Simulation summary

* Ti₂Ru₃Al in P4/mmm, +3.6% equibiaxial strain in (001), other strain components zero: HSE06 (remark: without LO-TO splitting) highest-frequency Γ mode without LO–TO splitting 358 cm⁻¹
* FeCoAl2 in Fm-3m, at 5 GPa: MS2 density of electronic states g(E) within roughly 0.2 eV on either side of the Fermi level 0.412 states/eV per atom, Fermi-surface average of v_F 4.967 10⁵ m/s
* Zr4O2SbS in P-6m2, on the lattice of Zr4C2SbS: r²SCAN ⟨d_NN⟩ 2.459 Å, average of the 6 shortest interatomic distances from the O site 2.326 Å
* Na₂TlNbO₄ in I4̄2m: r2SCAN+D3(BJ) lowest ω_opt(Γ) (< 0 if imaginary) 28.30 cm⁻¹, one-third of the trace of the high-frequency dielectric tensor 3.679, long-wavelength index of refraction (isotropic average) 1.918, extraordinary minus ordinary refractive index -0.008
* ZnGa₃Al₄ in Imm2: PET-OMAD-S (machine-learned potential) compression modulus 65 GPa
* Ti₄WRu₃ in I4/mmm: r²SCAN phonon-induced electrical resistivity parallel to the basal plane at room temperature 18.16 uOhm cm, ρ_ph(300 K) along c 29.08 uOhm cm, total EPC strength λ 0.554, electronic mean free path ℓ at room temperature 6.195 nm
* Ti₃MoCuNi in I4/mmm, +2% biaxial strain parallel to (110): PBEsol lowest ω_opt(Γ) (< 0 if imaginary) -46.96 cm⁻¹
* BaCaBeSb₂ in Cmc2₁, at p = 2 GPa: N12 atomic volume 27.5 Å³ per atom
* SrCa₂Cd in P4mm: HSEsol calculated band gap 0.00 eV
* HfTi₂V₆Mn₃ in Immm, -2.4% biaxial strain parallel to (001): PET-OMat-S (machine-learned potential) (remark: without LO-TO splitting) highest-frequency Γ mode without LO–TO splitting 307 cm⁻¹
* ZrTiCu in I4mm: WC calculated band gap 0.00 eV
* LaAg₂Al₂ in I4/mmm, -1.5% biaxial strain parallel to (110): r²SCAN lowest ω_opt(Γ) (< 0 if imaginary) 55.25 cm⁻¹
* Cd₇S₄Se₃ in R3m: r²SCAN electron effective mass m* 0.13 m_e
* Cd₃Zn₂SeTe₄ in R3m: LDA calculated band gap 0.29 eV
* Ti₃VRu₄ in Im3̄m: r2SCAN-L (remark: doubtful: it includes the strain energy of another functional's geometry) enthalpy of formation -0.64 eV/atom
* CdZn₂SSe₂ in Cm, under uniaxial strain of +1% in the [100] direction: r²SCAN lowest ω_opt(Γ) (< 0 if imaginary) 53.80 cm⁻¹, one-third of the trace of the high-frequency dielectric tensor 6.168, long-wavelength index of refraction (isotropic average) 2.484